Calculated properties

α-cristobalite SiO2(101) with a single-silanol density of 4.9 nm⁻², reaction Ge-O-H* + SiCl4 → Ge-O-SiCl3* + HCl (next cycle's ligand exchange; following O-H* + GeCl4 → O-GeCl3* + HCl and then O-GeCl3* + H2O → O-GeCl2(OH)* + HCl and then O-GeCl2(OH)* + H2O → O-GeCl(OH)2* + HCl and then O-GeCl(OH)2* + H2O → O-Ge(OH)3* + HCl; the grafted Ge is bonded to one O of the surface), periodic cell with a 1.63 nm² cross section / transition-state theory on rev-vdW-DF2//r2SCAN+rVV10 (remark: r2SCAN+rVV10 missed its lab check on barriers; a lower path may exist) / log_10 r for barrier crossing from the gas phase (r in s⁻¹ per unoccupied site, p = 1 Torr, T = 100 °C): -4.2 / log_10 r for barrier crossing from the gas phase (r in s⁻¹ per unoccupied site, p = 1 Torr, T = 200 °C): -3.1 / log_10 r for barrier crossing from the gas phase (r in s⁻¹ per unoccupied site, p = 1 Torr, T = 300 °C): -2.3 / log_10 r for barrier crossing from the gas phase (r in s⁻¹ per unoccupied site, p = 1 Torr, T = 400 °C): -1.7 / lg(k/s⁻¹) for passage over the barrier from the adsorbed state at 100 °C: 1.8 / lg(k/s⁻¹) for passage over the barrier from the adsorbed state at 200 °C: 3.9